crystal	symmetry	case	measured	theory	ρ(300 K) [micro-ohm cm]
hexagonal ZnAuNb4C2	P-6m2	on the lattice of Nb4AuAlC2	-	DFT (PBEsol)	37
trigonal Ga2Cu2YMg	P-3m1	on the lattice of MgYIr2Ga2	-	r2SCAN meta-GGA	20
fluorite-type NiSi2	-	+3.6% biaxial strain in the (111) plane, other dimensions held	unstrained NiSi2 (Fm-3m): resistivity 50 μΩ cm (approximate)	DFT (PBEsol)	12
trigonal AlIn2P3	P-3m1	-2% biaxial strain in the (0001) plane	-	DFT (PBEsol)	39
YTiAl	P4/nmm	on the lattice of YHfAl	-	r2SCAN meta-GGA	98
cubic SnRh6Sb	Fm-3m	-	-	DFT (PBEsol)	30
rhombohedral TiHfGe2	R-3m	-	-	r2SCAN meta-GGA	30
tetragonal ZnCuPt2	P4/mmm	-	-	r2SCAN meta-GGA	5